DFT results

BiTiS$_{2}$ (space group R-3m, rhombohedral) / r²SCAN / ⟨ε$_{2}$^inter⟩ (λ = 800–2500 nm) 20.3 / volume-normalized absorption cross-section of a small spherical particle in water, averaged over λ = 700–1350 nm 9.0 μm² per μm³ / volume-normalized absorption cross-section of a small spherical particle in water, averaged over λ = 400–700 nm 23.6 μm² per μm³
LiBa$_{2}$OsO$_{6}$ (space group Fm-3m, cubic) / r²SCAN / ⟨ε$_{2}$^inter⟩ (λ = 800–2500 nm) 0.2 / volume-normalized absorption cross-section of a small spherical particle in water, averaged over λ = 700–1350 nm 0.2 μm² per μm³ / volume-normalized absorption cross-section of a small spherical particle in water, averaged over λ = 400–700 nm 8.0 μm² per μm³